Computed values

compound & space group & theory & result \\
\hline
CuIr8 & I4/mmm, no. 139 & DFT (r2SCAN) & volume 14 Å³ per atom \\
Ga2Nb2Ta & P4/mbm, no. 127 & DFT (r2SCAN) & permittivity at 633 nm (ε1) 3.9; permittivity at 633 nm (ε2) 19 \\